First-principles data

1. CaLaGdCu6 [P63/mmc, No. 194]: HISS net magnetic moment 0.86 μB per atom
2. Fe5RhPt2 [P3m1]: DFT (PBEsol) net magnetic moment 1.78 μB per atom
3. Ti3VS3Se5 [P3m1, No. 156]: GAM net magnetic moment 0.09 μB per atom
4. Fe2Pt [C2/m], at 6 GPa: MGGAC net magnetic moment 2.06 μB per atom
5. Ag2Sb2MnSe6 [C2/c, No. 15]: EV93 net magnetic moment 0.34 μB per atom
6. CrSnS2 [R-3m, No. 166], uud spin arrangement: HISS net magnetic moment 0.25 μB per atom
7. Fe4CoPt3B4 [Amm2, No. 38]: SOGGA net magnetic moment 0.87 μB per atom
8. PuIn3 [P4/mmm], +2.4% biaxial strain in the (001) plane: WC (remark: not the ground state) net magnetic moment 0.00 μB per atom
9. VPtSSe3 [P3m1, No. 156], using the TaPtSSe3 cell parameters: DFT-LDA net magnetic moment 0.19 μB per atom
10. FeBi2 [I4/mcm], spins up-up-down-down: DFT-LDA net magnetic moment 0.00 μB per atom
11. Ru2Ir9Co [P4/mmm, No. 123], (100) in-plane biaxial strain of +1%: DFT (PBEsol) (remark: doubtful) net magnetic moment 0.07 μB per atom
12. Pu2Pd2In [P4/mbm, No. 127]: r2SCAN-L (remark: not the ground state) net magnetic moment 2.12 μB per atom
13. V2Ti2S5Se3 [Pm, No. 6], using the V2Sn2S5Se3 cell parameters: HSE06+D3(BJ) net magnetic moment 0.19 μB per atom
14. Fe4PdMn4 [I4/mmm, No. 139]: DFT (r2SCAN) net magnetic moment 3.02 μB per atom
15. HfVCoSi2 [I-4m2, No. 119]: DFT (r2SCAN) (remark: doubtful: it relaxed to a cell whose proportions differ from the given one's by over 8%) net magnetic moment 0.76 μB per atom
16. MnAu3 [I4/mmm, No. 139]: vdW-DF-C09 (remark: not the ground state) net magnetic moment 1.08 μB per atom